{"formula": "Ta2PdS3Se3", "case": "two-dimensional structure", "xc": "PBE", "lattice constant a [Å]": 3.339, "lattice constant b [Å]": 18.77, "height between the outermost atoms [Å]": 3.529}